Calculated properties

crystal & system & theory & remark & result \\
\hline
rupture of the Si–N linkage upon HF$_{2}$⁻ attack on Si(NHSiH$_{3}$)$_{2}$(OH)–NHSiH$_{3}$ (a molecular model of silicon nitride) in aqueous media & 1 M etchant, 3 more waters treated explicitly, associative channel & ωB97M-V/C-PCM//B3LYP-D4 & this method missed its lab check; the change with temperature is unreliable; ωB97M-V's Si-N barriers are far below those from measured etch rates & log10 of the reaction rate per bond in 1/s from the Eyring equation at 80 °C with 1 M etchant 2.2 \\
gaseous MoCp2(OMe)2⁺ & doublet, cation of: bis(cyclopentadienyl)dimethoxomolybdenum & ωB97X-D3(BJ) & - & maximum Cp_cent–Mo–O angle 108 deg; O–Mo–O interatomic angle 84 deg \\
Ga$_{2}$O$_{3}$ (amorphous) & O atom (bonded to 3 Ga; 3.53 Å from the defect) at an O vacancy (charge 0; the missing O was bonded to 3 Ga; nearest metals Ga at 1.5 Å, Ga at 1.6 Å, Ga at 2.5 Å, Ga at 3.3 Å and Ga at 3.3 Å) & LAK on r2SCAN geometries & such values missed their lab check; a learned potential made the glass & ¹⁷O quadrupolar coupling constant C_Q -5.04 MHz \\
B3-type ZnO with Mg at 66.7% cation-site occupancy & zero stress, one Mg$_{32}$Zn$_{16}$O$_{48}$ special quasirandom structure (SQS) & HSE06 on r2SCAN+rVV10 geometries & not checked against measurements & valence band edge relative to the wurtzite VBM, with levels aligned at the anions -0.04 eV; conduction band minimum relative to that of the wurtzite phase, anion-aligned -0.14 eV \\
hydroxylated ($\bar{1}$11) surface of monoclinic HfO$_{2}$ with 2.3 terminal and 2.3 bridging OH groups per nm² & surface Hf atom (bonded to 6 O, and to O of the adsorbate; 1.8 Å below the adsorbate-free surface's top heavy atom) beside intact adsorbed MeOH, areal coverage of 0.76 per square nanometer & HSE06 ΔSCF on r2SCAN+rVV10 geometries & its lab check passed, but had no case like this; its calibration, in a metal, may not carry over; less sure for a transition metal in a compound & Hf 4f7/2 core ionization energy (relative to the vacuum level of the surface with no adsorbate, calibrated using one experimental peak) 21.50 eV \\
amorphous Si$_{3}$N$_{4}$ with 4.3×10¹⁴ cm⁻² NH$_{2}$ and 4.3×10¹⁴ cm⁻² NH & reaction NH2* + benzotriazole → C6H4N3* + NH3, 1.16 nm² periodic slab model & r2SCAN+rVV10 & its edge-sharing tetrahedra may be unusually reactive; one patch of a glass that a learned potential made; the slab has a lower form & bond distance of the new Si-N bond in the final state 1.81 Å \\
*MoN(CO)$_{2}$ → *MoN(CO) + *CO on β-Mo$_{2}$N(001) (Mo/N-terminated) & - & harmonic transition-state theory on optB88-vdW//rev-vdW-DF2 & the same calculation in rev-vdW-DF2 missed its lab check on barriers; the barrier may be far too high, as the path may not begin at the reactant's lowest pose; the saddle is mainly another motion than the bond's breaking & log10 of the forward rate constant in s⁻¹ at 200 °C 5.7; log10 of the forward rate constant in s⁻¹ at 300 °C 6.9; log10 of the forward rate constant in s⁻¹ at 400 °C 7.7; 300 °C reverse rate constant per site at unit coverages, log10(k/s⁻¹) 8.2 \\
Si in place of one Ti atom in the top plane of the Si/Ti-terminated C54-TiSi2(131) surface & axis convention a < b < c & rev-vdW-DF2 & - & h_Si above the clean-surface top atomic plane -0.38 Å; Δr(Si) relative to the lattice site 0.33 Å; distance between Si and its nearest Si neighbour 2.54 Å; distance between Si and the closest Ti atom 2.82 Å; AIM atomic charge q_Si -0.18 e; largest host-lattice atomic displacement u$_{max}$ 0.29 Å \\